DFT results

HgZn3Se4 (mercury zinc selenide) in Pmn2_1, No. 31, temperature: 600, bands: hse06, carriers: holes, doping: 19; strained cells' stresses (r²SCAN+rVV10); longitudinal modulus, as AMSET was given it 96 GPa
CuHg2AlTe4 in Pmn21; strained cells' stresses (r²SCAN+rVV10); longitudinal modulus, as AMSET was given it 74 GPa
HgMgSeS in P3m1, No. 156; strained cells' stresses (r²SCAN+rVV10); longitudinal modulus, as AMSET was given it 75 GPa
ilmenite sodium metabismuthate in R-3, No. 148; strained cells' stresses (r²SCAN+rVV10); longitudinal modulus, as AMSET was given it 116 GPa
chalcopyrite copper aluminum selenide, temperature: 600, bands: hse06, carriers: holes, doping: 19; strained cells' stresses (r²SCAN); longitudinal modulus, as AMSET was given it 114 GPa
Cd3Te2Se in Imm2, No. 44, temperature: 600, bands: hse06, carriers: holes, doping: 19; strained cells' stresses (r²SCAN+rVV10); longitudinal modulus, as AMSET was given it 65 GPa
Hg4BeIn2Te8 (mercury beryllium indium telluride) in I-4m2, No. 119; strained cells' stresses (r²SCAN+rVV10); longitudinal modulus, as AMSET was given it 59 GPa
BiScSe3 (bismuth scandium selenide) in P2_1/m, No. 11; strained cells' stresses (r²SCAN+rVV10); longitudinal modulus, as AMSET was given it 64 GPa